Calculated properties

transition-state theory with Eckart tunneling on PW6B95-D3(BJ)//ωB97X-D3(BJ) run on reaction of SnCl₂I₂ with HI to form SnClI₃ and HCl in the gas phase (remark: the same calculation in ωB97M-V missed its lab check on rates) finished: log₁₀ of the second-order rate constant (cm³ molecule⁻¹ s⁻¹) in the infinite-pressure limit at 100 °C = -23.2, log₁₀ of the second-order rate constant (cm³ molecule⁻¹ s⁻¹) in the infinite-pressure limit at 200 °C = -21.2, log₁₀ of the second-order rate constant (cm³ molecule⁻¹ s⁻¹) in the infinite-pressure limit at 300 °C = -19.8, log₁₀ of the second-order rate constant (cm³ molecule⁻¹ s⁻¹) in the infinite-pressure limit at 400 °C = -18.9
transition-state theory with Eckart tunneling on PBE0-D3(BJ)//ωB97X-D3(BJ) run on the gas-phase protolysis HfI4 + CH3CH2OH → Hf(CH3CH2O)I3 + HI (remark: the same calculation in ωB97M-V missed its lab check on rates) finished: log₁₀ of the second-order rate constant (cm³ molecule⁻¹ s⁻¹) in the infinite-pressure limit at 100 °C = -14.0, log₁₀ of the second-order rate constant (cm³ molecule⁻¹ s⁻¹) in the infinite-pressure limit at 200 °C = -14.0, log₁₀ of the second-order rate constant (cm³ molecule⁻¹ s⁻¹) in the infinite-pressure limit at 300 °C = -14.0, log₁₀ of the second-order rate constant (cm³ molecule⁻¹ s⁻¹) in the infinite-pressure limit at 400 °C = -14.0
transition-state theory with Eckart tunneling on CCSD(T)//ωB97X-D3(BJ) run on metathesis reaction MoF₆ + GeH₄ → MoHF₅ + GeH₃F in the gas phase (remark: not checked against measurements; its basis overbinds saddles with such heavy atoms, so the barrier is probably too low) finished: log₁₀ of the second-order rate constant (cm³ molecule⁻¹ s⁻¹) in the infinite-pressure limit at 100 °C = -29.1, log₁₀ of the second-order rate constant (cm³ molecule⁻¹ s⁻¹) in the infinite-pressure limit at 200 °C = -25.7, log₁₀ of the second-order rate constant (cm³ molecule⁻¹ s⁻¹) in the infinite-pressure limit at 300 °C = -23.4, log₁₀ of the second-order rate constant (cm³ molecule⁻¹ s⁻¹) in the infinite-pressure limit at 400 °C = -21.8
transition-state theory with Eckart tunneling on PBE0-D3(BJ)//ωB97X-D3(BJ) run on gas-phase reaction HfI4 + SiCl(OSiH3)3 → HfClI3 + SiI(OSiH3)3, second reactant: a molecular model of a chloride; surface modeled: silica (remark: not checked against measurements; another of the model's groups binds in the highest saddle, which may lie too low) finished: log₁₀ of the second-order rate constant (cm³ molecule⁻¹ s⁻¹) in the infinite-pressure limit at 100 °C = -25.6, log₁₀ of the second-order rate constant (cm³ molecule⁻¹ s⁻¹) in the infinite-pressure limit at 200 °C = -23.7, log₁₀ of the second-order rate constant (cm³ molecule⁻¹ s⁻¹) in the infinite-pressure limit at 300 °C = -22.5, log₁₀ of the second-order rate constant (cm³ molecule⁻¹ s⁻¹) in the infinite-pressure limit at 400 °C = -21.5
transition-state theory with Eckart tunneling on r²SCAN-D4//ωB97X-D3(BJ) run on metathesis reaction MoO₂F₂ + SiH₂I₂ → MoO₂FI + SiH₂FI in the gas phase (remark: not checked against measurements) finished: log₁₀ of the second-order rate constant (cm³ molecule⁻¹ s⁻¹) in the infinite-pressure limit at 100 °C = -21.1, log₁₀ of the second-order rate constant (cm³ molecule⁻¹ s⁻¹) in the infinite-pressure limit at 200 °C = -19.9, log₁₀ of the second-order rate constant (cm³ molecule⁻¹ s⁻¹) in the infinite-pressure limit at 300 °C = -19.0, log₁₀ of the second-order rate constant (cm³ molecule⁻¹ s⁻¹) in the infinite-pressure limit at 400 °C = -18.4
transition-state theory with Eckart tunneling on ωB97M-V//ωB97X-D3(BJ) run on metathesis reaction PtCl₂(CO)₂ + Al(C₂H₅)₃ → Pt(C₂H₅)Cl(CO)₂ + Al(C₂H₅)₂Cl in the gas phase (remark: not checked against measurements; overstated, as the saddle lies below the reactants) finished: log₁₀ of the second-order rate constant (cm³ molecule⁻¹ s⁻¹) in the infinite-pressure limit at 100 °C = -15.7, log₁₀ of the second-order rate constant (cm³ molecule⁻¹ s⁻¹) in the infinite-pressure limit at 200 °C = -15.8, log₁₀ of the second-order rate constant (cm³ molecule⁻¹ s⁻¹) in the infinite-pressure limit at 300 °C = -15.9, log₁₀ of the second-order rate constant (cm³ molecule⁻¹ s⁻¹) in the infinite-pressure limit at 400 °C = -15.9
transition-state theory with Eckart tunneling on r²SCAN-D4//ωB97X-D3(BJ) run on reaction of SiH₂Cl₂ with CH₃CH₂OH to form SiHCl₂OCH₂CH₃ and H₂ in the gas phase (remark: the same calculation in ωB97M-V missed its lab check on rates) finished: log₁₀ of the second-order rate constant (cm³ molecule⁻¹ s⁻¹) in the infinite-pressure limit at 100 °C = -27.4, log₁₀ of the second-order rate constant (cm³ molecule⁻¹ s⁻¹) in the infinite-pressure limit at 200 °C = -24.9, log₁₀ of the second-order rate constant (cm³ molecule⁻¹ s⁻¹) in the infinite-pressure limit at 300 °C = -23.2, log₁₀ of the second-order rate constant (cm³ molecule⁻¹ s⁻¹) in the infinite-pressure limit at 400 °C = -21.9
transition-state theory with Eckart tunneling on CCSD(T)//ωB97X-D3(BJ) run on the gas-phase protolysis SiCl2(CH3)(N(CH3)2) + HCl → SiCl3N(CH3)2 + CH4 (remark: the same calculation in ωB97M-V missed its lab check on rates) finished: log₁₀ of the second-order rate constant (cm³ molecule⁻¹ s⁻¹) in the infinite-pressure limit at 100 °C = -42.5, log₁₀ of the second-order rate constant (cm³ molecule⁻¹ s⁻¹) in the infinite-pressure limit at 200 °C = -36.5, log₁₀ of the second-order rate constant (cm³ molecule⁻¹ s⁻¹) in the infinite-pressure limit at 300 °C = -32.5, log₁₀ of the second-order rate constant (cm³ molecule⁻¹ s⁻¹) in the infinite-pressure limit at 400 °C = -29.7
transition-state theory with Eckart tunneling on PW6B95-D3(BJ)//ωB97X-D3(BJ) run on abstraction reaction SiCl(CH₃)₃ + CF₃ → SiCl(CH₂)(CH₃)₂ + CHF₃ in the gas phase finished: log₁₀ of the second-order rate constant (cm³ molecule⁻¹ s⁻¹) in the infinite-pressure limit at 100 °C = -17.8, log₁₀ of the second-order rate constant (cm³ molecule⁻¹ s⁻¹) in the infinite-pressure limit at 200 °C = -17.1, log₁₀ of the second-order rate constant (cm³ molecule⁻¹ s⁻¹) in the infinite-pressure limit at 300 °C = -16.6, log₁₀ of the second-order rate constant (cm³ molecule⁻¹ s⁻¹) in the infinite-pressure limit at 400 °C = -16.2
transition-state theory with Eckart tunneling on PBE0-D3(BJ)//ωB97X-D3(BJ) run on ligand-exchange reaction SiH₂F₂ + SiH₄ → SiH₃F + SiH₃F in the gas phase (remark: not checked against measurements) finished: log₁₀ of the second-order rate constant (cm³ molecule⁻¹ s⁻¹) in the infinite-pressure limit at 100 °C = -35.2, log₁₀ of the second-order rate constant (cm³ molecule⁻¹ s⁻¹) in the infinite-pressure limit at 200 °C = -30.5, log₁₀ of the second-order rate constant (cm³ molecule⁻¹ s⁻¹) in the infinite-pressure limit at 300 °C = -27.4, log₁₀ of the second-order rate constant (cm³ molecule⁻¹ s⁻¹) in the infinite-pressure limit at 400 °C = -25.1
transition-state theory with Eckart tunneling on CCSD(T)//ωB97X-D3(BJ) run on metathesis reaction HfHCl₃ + SiH₄ → HfH₂Cl₂ + SiH₃Cl in the gas phase (remark: not checked against measurements; its basis overbinds saddles with such heavy atoms, so the barrier is probably too low) finished: log₁₀ of the second-order rate constant (cm³ molecule⁻¹ s⁻¹) in the infinite-pressure limit at 100 °C = -28.9, log₁₀ of the second-order rate constant (cm³ molecule⁻¹ s⁻¹) in the infinite-pressure limit at 200 °C = -25.7, log₁₀ of the second-order rate constant (cm³ molecule⁻¹ s⁻¹) in the infinite-pressure limit at 300 °C = -23.5, log₁₀ of the second-order rate constant (cm³ molecule⁻¹ s⁻¹) in the infinite-pressure limit at 400 °C = -22.0
transition-state theory with Eckart tunneling on PW6B95-D3(BJ)//ωB97X-D3(BJ) run on the gas-phase ligand exchange SiHBr3 + BH3 → SiH2Br2 + BH2Br (remark: not checked against measurements) finished: log₁₀ of the second-order rate constant (cm³ molecule⁻¹ s⁻¹) in the infinite-pressure limit at 100 °C = -18.5, log₁₀ of the second-order rate constant (cm³ molecule⁻¹ s⁻¹) in the infinite-pressure limit at 200 °C = -17.4, log₁₀ of the second-order rate constant (cm³ molecule⁻¹ s⁻¹) in the infinite-pressure limit at 300 °C = -16.7, log₁₀ of the second-order rate constant (cm³ molecule⁻¹ s⁻¹) in the infinite-pressure limit at 400 °C = -16.1
transition-state theory with Eckart tunneling on CCSD(T)//ωB97X-D3(BJ) run on silylation channel of the gas-phase Ti(CH₃)Cl₃ + SiH₂Cl₂ reaction leading to Ti(SiHCl₂)Cl₃ + CH₄ (remark: not checked against measurements; its basis overbinds saddles with such heavy atoms, so the barrier is probably too low) finished: log₁₀ of the second-order rate constant (cm³ molecule⁻¹ s⁻¹) in the infinite-pressure limit at 100 °C = -30.4, log₁₀ of the second-order rate constant (cm³ molecule⁻¹ s⁻¹) in the infinite-pressure limit at 200 °C = -27.3, log₁₀ of the second-order rate constant (cm³ molecule⁻¹ s⁻¹) in the infinite-pressure limit at 300 °C = -25.2, log₁₀ of the second-order rate constant (cm³ molecule⁻¹ s⁻¹) in the infinite-pressure limit at 400 °C = -23.7
transition-state theory with Eckart tunneling on PBE0-D3(BJ)//ωB97X-D3(BJ) run on reaction of W(OH)Cl₅ with H₂O to form W(OH)₂Cl₄ and HCl in the gas phase (remark: the same calculation in ωB97M-V missed its lab check on rates) finished: log₁₀ of the second-order rate constant (cm³ molecule⁻¹ s⁻¹) in the infinite-pressure limit at 100 °C = -23.5, log₁₀ of the second-order rate constant (cm³ molecule⁻¹ s⁻¹) in the infinite-pressure limit at 200 °C = -21.5, log₁₀ of the second-order rate constant (cm³ molecule⁻¹ s⁻¹) in the infinite-pressure limit at 300 °C = -20.2, log₁₀ of the second-order rate constant (cm³ molecule⁻¹ s⁻¹) in the infinite-pressure limit at 400 °C = -19.2
transition-state theory with Eckart tunneling on PBE0-D3(BJ)//ωB97X-D3(BJ) run on gas-phase reaction Hf(CH3O)(MeCp)2(CH3) + cyclo[OSiH2OSiH2OSiH2] → Hf(OSiH2OSiH2OSiH2CH3)(CH3O)(MeCp)2, second reactant: a molecular model of a siloxane ring of three Si; surface modeled: silica (remark: not checked against measurements; part of the path wasn't followed, so the barrier may be higher) finished: log₁₀ of the second-order rate constant (cm³ molecule⁻¹ s⁻¹) in the infinite-pressure limit at 100 °C = -29.7, log₁₀ of the second-order rate constant (cm³ molecule⁻¹ s⁻¹) in the infinite-pressure limit at 200 °C = -26.9, log₁₀ of the second-order rate constant (cm³ molecule⁻¹ s⁻¹) in the infinite-pressure limit at 300 °C = -25.1, log₁₀ of the second-order rate constant (cm³ molecule⁻¹ s⁻¹) in the infinite-pressure limit at 400 °C = -23.8
transition-state theory with Eckart tunneling on r²SCAN-D4//ωB97X-D3(BJ) run on gas-phase abstraction Rh(C2H4)2(acac) + Br → Rh(CH3C(O)CHC(CH2)O)(C2H4)2 + HBr, acac: acetylacetonate (remark: not checked against measurements; the pair may be trapped as a complex) finished: log₁₀ of the second-order rate constant (cm³ molecule⁻¹ s⁻¹) in the infinite-pressure limit at 100 °C = -11.0, log₁₀ of the second-order rate constant (cm³ molecule⁻¹ s⁻¹) in the infinite-pressure limit at 200 °C = -11.1, log₁₀ of the second-order rate constant (cm³ molecule⁻¹ s⁻¹) in the infinite-pressure limit at 300 °C = -11.2, log₁₀ of the second-order rate constant (cm³ molecule⁻¹ s⁻¹) in the infinite-pressure limit at 400 °C = -11.2
transition-state theory with Eckart tunneling on r²SCAN-D4//ωB97X-D3(BJ) run on the gas-phase ligand exchange SiBr4 + GeH4 → SiHBr3 + GeH3Br (remark: not checked against measurements) finished: log₁₀ of the second-order rate constant (cm³ molecule⁻¹ s⁻¹) in the infinite-pressure limit at 100 °C = -38.4, log₁₀ of the second-order rate constant (cm³ molecule⁻¹ s⁻¹) in the infinite-pressure limit at 200 °C = -33.1, log₁₀ of the second-order rate constant (cm³ molecule⁻¹ s⁻¹) in the infinite-pressure limit at 300 °C = -29.5, log₁₀ of the second-order rate constant (cm³ molecule⁻¹ s⁻¹) in the infinite-pressure limit at 400 °C = -27.0
transition-state theory with Eckart tunneling on PW6B95-D3(BJ)//ωB97X-D3(BJ) run on gas-phase protolysis MoHCp(CO)3 + HCl → MoCpCl(CO)3 + H2 (remark: the same calculation in ωB97M-V missed its lab check on rates) finished: log₁₀ of the second-order rate constant (cm³ molecule⁻¹ s⁻¹) in the infinite-pressure limit at 100 °C = -31.9, log₁₀ of the second-order rate constant (cm³ molecule⁻¹ s⁻¹) in the infinite-pressure limit at 200 °C = -27.8, log₁₀ of the second-order rate constant (cm³ molecule⁻¹ s⁻¹) in the infinite-pressure limit at 300 °C = -25.1, log₁₀ of the second-order rate constant (cm³ molecule⁻¹ s⁻¹) in the infinite-pressure limit at 400 °C = -23.2
transition-state theory with Eckart tunneling on CCSD(T)//ωB97X-D3(BJ) run on the gas-phase abstraction ZrF4 + GeH3 → ZrF3 + GeH3F (remark: not checked against measurements; its basis overbinds saddles with such heavy atoms, so the barrier is probably too low) finished: log₁₀ of the second-order rate constant (cm³ molecule⁻¹ s⁻¹) in the infinite-pressure limit at 100 °C = -26.3, log₁₀ of the second-order rate constant (cm³ molecule⁻¹ s⁻¹) in the infinite-pressure limit at 200 °C = -23.1, log₁₀ of the second-order rate constant (cm³ molecule⁻¹ s⁻¹) in the infinite-pressure limit at 300 °C = -21.3, log₁₀ of the second-order rate constant (cm³ molecule⁻¹ s⁻¹) in the infinite-pressure limit at 400 °C = -20.0
transition-state theory with Eckart tunneling on PW6B95-D3(BJ)//ωB97X-D3(BJ) run on gas-phase protolysis Si(CH₃)₃(N(CH₃)₂) + HBr → SiBr(CH₃)₂(N(CH₃)₂) + CH₄ (remark: the same calculation in ωB97M-V missed its lab check on rates) finished: log₁₀ of the second-order rate constant (cm³ molecule⁻¹ s⁻¹) in the infinite-pressure limit at 100 °C = -29.0, log₁₀ of the second-order rate constant (cm³ molecule⁻¹ s⁻¹) in the infinite-pressure limit at 200 °C = -25.9, log₁₀ of the second-order rate constant (cm³ molecule⁻¹ s⁻¹) in the infinite-pressure limit at 300 °C = -23.8, log₁₀ of the second-order rate constant (cm³ molecule⁻¹ s⁻¹) in the infinite-pressure limit at 400 °C = -22.3
transition-state theory with Eckart tunneling on PBE0-D3(BJ)//ωB97X-D3(BJ) run on gas-phase silylation MoO2(acac)2 + SiH2Cl2 → MoO2(SiHCl2)(acac) + Hacac, Hacac: acetylacetone (enol), acac: acetylacetonate (remark: not checked against measurements) finished: log₁₀ of the second-order rate constant (cm³ molecule⁻¹ s⁻¹) in the infinite-pressure limit at 100 °C = -39.9, log₁₀ of the second-order rate constant (cm³ molecule⁻¹ s⁻¹) in the infinite-pressure limit at 200 °C = -34.7, log₁₀ of the second-order rate constant (cm³ molecule⁻¹ s⁻¹) in the infinite-pressure limit at 300 °C = -31.3, log₁₀ of the second-order rate constant (cm³ molecule⁻¹ s⁻¹) in the infinite-pressure limit at 400 °C = -28.9
transition-state theory with Eckart tunneling on PW6B95-D3(BJ)//ωB97X-D3(BJ) run on oxidative addition reaction RhCl(CO) + PH₃ → RhH(PH₂)Cl(CO) in the gas phase (remark: the same calculation in ωB97M-V missed its lab check on rates; in ωB97M-V at 300 °C it's limited by collisions, so only an upper bound; needs a change of spin, so may be far slower; another path, which needs no crossing of spins, may set the rate; overstated, as the saddle lies below the reactants; may be far slower at low pressure) finished: common logarithm of the limiting high-pressure second-order rate constant in cm³/(molecule·s) at 100 °C via the singlet pathway = -9.4, common logarithm of the limiting high-pressure second-order rate constant in cm³/(molecule·s) at 200 °C via the singlet pathway = -9.3, common logarithm of the limiting high-pressure second-order rate constant in cm³/(molecule·s) at 300 °C via the singlet pathway = -9.3, common logarithm of the limiting high-pressure second-order rate constant in cm³/(molecule·s) at 400 °C via the singlet pathway = -9.3
transition-state theory with Eckart tunneling on ωB97M-V//ωB97X-D3(BJ) run on the gas-phase protolysis Nb(NH2)2Cl3 + NH3 → Nb(NH2)3Cl2 + HCl (remark: this method missed its lab check on rates) finished: log₁₀ of the second-order rate constant (cm³ molecule⁻¹ s⁻¹) in the infinite-pressure limit at 100 °C = -18.5, log₁₀ of the second-order rate constant (cm³ molecule⁻¹ s⁻¹) in the infinite-pressure limit at 200 °C = -17.5, log₁₀ of the second-order rate constant (cm³ molecule⁻¹ s⁻¹) in the infinite-pressure limit at 300 °C = -16.8, log₁₀ of the second-order rate constant (cm³ molecule⁻¹ s⁻¹) in the infinite-pressure limit at 400 °C = -16.3
transition-state theory with Eckart tunneling on ωB97M-V//ωB97X-D3(BJ) run on gas-phase abstraction Rh(MeCp)(chd) + Br → Rh(cyclo[CH2CHCHCHCHCH])(MeCp) + HBr, chd: 1,3-cyclohexadiene (remark: not checked against measurements; overstated, as the saddle lies below the reactants) finished: log₁₀ of the second-order rate constant (cm³ molecule⁻¹ s⁻¹) in the infinite-pressure limit at 100 °C = -11.6, log₁₀ of the second-order rate constant (cm³ molecule⁻¹ s⁻¹) in the infinite-pressure limit at 200 °C = -11.8, log₁₀ of the second-order rate constant (cm³ molecule⁻¹ s⁻¹) in the infinite-pressure limit at 300 °C = -11.8, log₁₀ of the second-order rate constant (cm³ molecule⁻¹ s⁻¹) in the infinite-pressure limit at 400 °C = -11.8